Calculations on the gas-phase silylation Ti(N(CH3)2)2Cl2 + Si2H6 → Ti(N(CH3)2)2(SiH3)Cl + SiH3Cl with ωB97X-D3(BJ) yield a newly formed Ti–Si bond distance in product 1 of 2.53 Å, a Mayer bond order of the new Ti-Si bond in the first product of 0.92, a first product's Hirshfeld charge on titanium of 0.38 e, a distance between the newly bonded Si and Cl atoms in the second product of 2.05 Å, a Mayer bond order of the new Si-Cl bond in the second product of 1.13 and a net charge on Si in the second product from Hirshfeld population analysis of 0.34 e.